First-principles data

Calculations on gaseous TeH(hmds) (name: (bis(trimethylsilyl)amido)hydridotellurium) with binary-encounter-Bethe (BEB) theory on Hartree-Fock orbitals with an ωB97M-V threshold (remark: not checked against measurements) yield a Maxwell-averaged electron ionisation rate coefficient ⟨σv⟩ at Te = 2 eV of 1.1e-15 m³/s, a Maxwell-averaged electron ionisation rate coefficient ⟨σv⟩ at Te = 3 eV of 7.2e-15 m³/s, a Maxwell-averaged electron ionisation rate coefficient ⟨σv⟩ at Te = 5 eV of 4.4e-14 m³/s and a Maxwell-averaged electron ionisation rate coefficient ⟨σv⟩ at Te = 10 eV of 2.2e-13 m³/s.
Calculations on gaseous WI3 (name: tungsten triiodide) with binary-encounter-Bethe (BEB) theory on G0W0 levels//ωB97X-D3(BJ) (remark: not checked against measurements) yield a Maxwell-averaged electron ionisation rate coefficient ⟨σv⟩ at Te = 2 eV of 1.4e-15 m³/s, a Maxwell-averaged electron ionisation rate coefficient ⟨σv⟩ at Te = 3 eV of 9.5e-15 m³/s, a Maxwell-averaged electron ionisation rate coefficient ⟨σv⟩ at Te = 5 eV of 5e-14 m³/s and a Maxwell-averaged electron ionisation rate coefficient ⟨σv⟩ at Te = 10 eV of 2.1e-13 m³/s.
With binary-encounter-Bethe (BEB) theory on G0W0 levels//ωB97X-D3(BJ), we obtain for gaseous SnFCl3 (name: trichlorofluorotin) (remark: not checked against measurements) a Maxwell-averaged electron ionisation rate coefficient ⟨σv⟩ at Te = 2 eV of 1.4e-16 m³/s, a Maxwell-averaged electron ionisation rate coefficient ⟨σv⟩ at Te = 3 eV of 1.7e-15 m³/s, a Maxwell-averaged electron ionisation rate coefficient ⟨σv⟩ at Te = 5 eV of 1.4e-14 m³/s and a Maxwell-averaged electron ionisation rate coefficient ⟨σv⟩ at Te = 10 eV of 8.5e-14 m³/s.
With binary-encounter-Bethe (BEB) theory on G0W0 levels//ωB97X-D3(BJ), we obtain for gaseous CoCl2 (name: cobalt dichloride) (remark: not checked against measurements) a Maxwell-averaged electron ionisation rate coefficient ⟨σv⟩ at Te = 2 eV of 1.6e-16 m³/s, a Maxwell-averaged electron ionisation rate coefficient ⟨σv⟩ at Te = 3 eV of 1.6e-15 m³/s, a Maxwell-averaged electron ionisation rate coefficient ⟨σv⟩ at Te = 5 eV of 1.2e-14 m³/s and a Maxwell-averaged electron ionisation rate coefficient ⟨σv⟩ at Te = 10 eV of 6.6e-14 m³/s.
Calculations on gaseous SnF(NH2) (name: amidofluorotin) with binary-encounter-Bethe (BEB) theory on Hartree-Fock orbitals with an ωB97M-V threshold (remark: not checked against measurements) yield a Maxwell-averaged electron ionisation rate coefficient ⟨σv⟩ at Te = 2 eV of 2.6e-16 m³/s and a Maxwell-averaged electron ionisation rate coefficient ⟨σv⟩ at Te = 3 eV of 1.9e-15 m³/s.
Calculations on gaseous IrOBr4 (name: tetrabromooxoiridium) with binary-encounter-Bethe (BEB) theory on G0W0 levels//ωB97X-D3(BJ) (remark: not checked against measurements) yield a Maxwell-averaged electron ionisation rate coefficient ⟨σv⟩ at Te = 2 eV of 8e-16 m³/s, a Maxwell-averaged electron ionisation rate coefficient ⟨σv⟩ at Te = 3 eV of 6.4e-15 m³/s, a Maxwell-averaged electron ionisation rate coefficient ⟨σv⟩ at Te = 5 eV of 3.9e-14 m³/s and a Maxwell-averaged electron ionisation rate coefficient ⟨σv⟩ at Te = 10 eV of 1.9e-13 m³/s.
With binary-encounter-Bethe (BEB) theory on Hartree-Fock orbitals with an ωB97M-V threshold, we obtain for gaseous SbMe2(OiPr) (name: isopropoxodimethylantimony) (remark: not checked against measurements) a Maxwell-averaged electron ionisation rate coefficient ⟨σv⟩ at Te = 2 eV of 5.8e-16 m³/s, a Maxwell-averaged electron ionisation rate coefficient ⟨σv⟩ at Te = 3 eV of 4.1e-15 m³/s, a Maxwell-averaged electron ionisation rate coefficient ⟨σv⟩ at Te = 5 eV of 2.6e-14 m³/s and a Maxwell-averaged electron ionisation rate coefficient ⟨σv⟩ at Te = 10 eV of 1.3e-13 m³/s.
Calculations on gaseous ZrOF (name: fluorooxozirconium) with binary-encounter-Bethe (BEB) theory on G0W0 levels//ωB97X-D3(BJ) (remark: not checked against measurements) yield a Maxwell-averaged electron ionisation rate coefficient ⟨σv⟩ at Te = 2 eV of 6.2e-16 m³/s, a Maxwell-averaged electron ionisation rate coefficient ⟨σv⟩ at Te = 3 eV of 3.2e-15 m³/s, a Maxwell-averaged electron ionisation rate coefficient ⟨σv⟩ at Te = 5 eV of 1.5e-14 m³/s and a Maxwell-averaged electron ionisation rate coefficient ⟨σv⟩ at Te = 10 eV of 6.2e-14 m³/s.